[ωB97M-V//ωB97X-D3(BJ)] gaseous CrS3, name: chromium trisulfide (remark: spin-contaminated): S 3p character of the excess-electron orbital in the relaxed anion = 100 %, RMS radius of the excess-electron orbital in the relaxed anion = 2.4 Å